We ran detailed balance with unit sticking on r²SCAN+rVV10//rev-vdW-DF2 on SiH3OCH3 adspecies on the Si termination of NbSi2(10-12) (remark: the same calculation in rev-vdW-DF2 missed its lab check on binding energies; some starts fell apart, so it may be short-lived) and found that its log10(k_des/s⁻¹) at 200 °C is 5.0, its log10(k_des/s⁻¹) at 300 °C is 7.3 and its log10(k_des/s⁻¹) at 400 °C is 8.8. We ran RPBE//rev-vdW-DF2 on CH2C(CH)CH2 adsorbed on CsCl-type RuSi(110) with Ru/Si termination (remark: the same calculation in rev-vdW-DF2 missed its lab check) and found that its formation energy ΔE_f with respect to gaseous CH4 and H2 is 5.79 eV. We ran ωB97M-V//PBE0-D3(BJ) on gaseous [FeCl3]2 (remark: spin-contaminated; a ground state's spin is unsure) and found that its spin multiplicity of the ground state is 1. When the reaction SiCl2OCH(CH2N(CH3)2)(CH3)* → SiClOCH(CH2N(CH3)2)(CH3)* + Cl* on Ni-terminated δ-Ni2Si(100) (axes b < a < c) is calculated with rev-vdW-DF2 (remark: not checked against measurements), the ΔE_r (each adsorbed species calculated separately) is -0.15 eV. We ran PBEsol on r²SCAN+rVV10 geometries on wurtzite AlN with O replacing N at the 180° domain wall on (10-10) (the zigzag inversion boundary IDB*, charge +1, one defect per 185 Å² of wall, wall moving held flat) (remark: not checked against measurements) and found that its pristine-wall migration barrier for the same area of wall is 5.594 eV. We ran PBE0-D3(BJ)/SMD//B3LYP-D4 on the aqueous cleavage of the Si-N bond of Si(NHSiH3)(OSiH3)(OH)-NHSiH3 (a cluster model of silicon oxynitride) by water (helped by H3PO4) (3 further explicit waters, etchant at 1 mol/L, associative path) (remark: this method missed its lab check) and found that its G_rel of the reactant complex (RC) at 25 °C, with the infinitely separated reactants set to zero is 19.1 kJ/mol, its free energy of the Si–O bond-forming transition state TS1 relative to the isolated reactants at 25 °C is 51.5 kJ/mol, its ΔG of the first intermediate (adduct) vs. separated reactants at 25 °C is 36.0 kJ/mol, its relative Gibbs energy of the adduct INT2 (25 °C, separated reactants as zero) is 27.0 kJ/mol, its TS3 free energy vs. free reactants (Si-N bond rupture, 25 °C) is 37.2 kJ/mol and its ΔG(separated reactants → product complex) at 25 °C is -34.3 kJ/mol. When an O atom (bonded to 1 In, 1 Ga and 1 Zn; 2.84 Å from the defect) at interstitial H (charge -1; as a hydroxyl; nearest metals Zn at 2.5 Å, In at 2.5 Å, In at 2.6 Å, Zn at 2.6 Å and In at 3.6 Å) in a-InGaZnO4 (low density, 5.24 g/cc) is calculated with HSE06 on r²SCAN geometries (remark: such values missed their lab check; a learned potential made the glass; metals trap two of the electrons, and in HSE06 such forms are almost never as stable as charge +1; includes a lasting rearrangement of the glass), the NQCC C_Q for ¹⁷O is 4.94 MHz. When the Vac_O-Mg_Zr complex in m-ZrO2 (in its lowest form at each charge) is calculated with HSE (remark: not checked against measurements), the relaxation volume at charge -2, Fermi level at the top of the valence band is -0.7 Å3, the relaxation volume in charge state -2 with the Fermi level at the conduction band minimum is 0.5 Å3, the dE_f/dε_∥ ((001) biaxial strain, tension positive, charge state -2, E_F = E_VBM) is -90 meV/% and the dE_f/dε (uniaxial stress ∥ [100], tensile ε > 0, q = -2, E_F = E_VBM) is -77 meV/%. When Zr(NEtMe)4 adsorbed on bare NiSi(010), in the setting Pnma, whose b is the shortest axis (coverage 0.44 per nm², intact) is calculated with r²SCAN+rVV10 (remark: partly dissociated, with a bond stretched by over 18%; the thin slab distorts; the surface is metastable, as it has a lower form), the shortest bond from adsorbate Zr to surface Si is 3.09 Å, the shortest bond from adsorbate Zr to surface Ni is 2.99 Å, the shortest bond from adsorbate N to surface Si is 1.84 Å, the largest change in Zr–N bond distance upon adsorption is 0.378 Å, the largest change in C–N bond distance upon adsorption is 0.062 Å and the largest change in C–H bond distance upon adsorption is -0.013 Å. We ran ωB97M-V//ωB97X-D3(BJ) on gaseous InCl3(py) (name: trichloro(pyridine)indium) and found that its contribution of carbon 2p atomic orbitals to the molecular orbital holding the excess electron in the relaxed anion is 73 %, its contribution of nitrogen 2p atomic orbitals to the molecular orbital holding the excess electron in the relaxed anion is 23 % and its r.m.s. radius of the attached electron's orbital in the geometry-optimised anion is 2.0 Å. When the Si-terminated (112) slab of tetragonal MoSi2 with Ge substituted at one Si site 0.5 Å below the surface is calculated with r²SCAN+rVV10 on rescaled rev-vdW-DF2 geometries (remark: the same calculation in rev-vdW-DF2 missed its lab check on pure metals), the formation energy of substitutional Ge on the Si site (referenced to the elemental solids) is 0.08 eV and the ΔE_seg (this site minus the equivalent site at 4.4 Å depth) is -0.52 eV. When the reaction Ru(cymene)(chd) → C16H21Ru* + H* (by C-H scission; Ru(cymene)(chd) = (1,3-cyclohexadiene)(p-cymene)ruthenium) at a full inhibitor layer of acetic acid (bound by AcOH → C2H3O2* + ½ H2; 7.6 per nm²) on clean ruthenium (0001) surface (1.57 nm² cell, gas at 10 Pa) is calculated with transition-state theory on r²SCAN+rVV10 (remark: not checked against measurements; from a constrained structure, not a true saddle; the inhibitors move aside, over an unknown barrier; with estimated vibrations), the log10 A (s⁻¹), reaction from the adsorbed state, 250 °C is 12.3 and the log10(k/s⁻¹) from the adsorbed state at 250 °C is -28.3. When the etch step *MoCl2 + *Cl → MoCl3(g) (the Mo is an adatom, and takes Cl from the terrace) on Mo(110) bearing 5.4 terrace Cl per nm² (1.12 nm² cell) is calculated with transition-state theory on r²SCAN+rVV10 (remark: not checked against measurements; a structure isn't fully relaxed; the products lie above the transition state), the log10 of the barrier-crossing rate constant in s⁻¹ at 25 °C is -2.1, the log10 of the barrier-crossing rate constant in s⁻¹ at 250 °C is 4.5 and the log10 of the barrier-crossing rate constant in s⁻¹ at 600 °C is 7.9. When gaseous C2F4 (name: tetrafluoroethylene) is calculated with r²SCAN-D4//ωB97X-D3(BJ) (remark: not checked against measurements; the ion is at best metastable), the anion vertical detachment energy is 1.69 eV. We ran ωB97M(2)//PBE0-D3(BJ) on the gas-phase reaction PbCl4 → PbCl3 + Cl and found that its bond dissociation enthalpy at 298 K is 256.4 kJ/mol. When a W_i center in monoclinic HfO2 is calculated with r²SCAN, the tungsten Bader net charge at a total defect charge of +6 is 2.98 e, the tungsten Bader net charge at a total defect charge of +5 is 2.67 e, the tungsten Bader net charge at a total defect charge of +3 is 1.98 e, the tungsten Bader net charge at a total defect charge of +2 is 1.63 e, the tungsten Bader net charge at a total defect charge of +1 is 1.22 e and the tungsten Bader net charge at a total defect charge of 0 is 0.88 e.